hexagonal CrS (space group P6_3/mmc) | WC | calculated band gap: 0.00 eV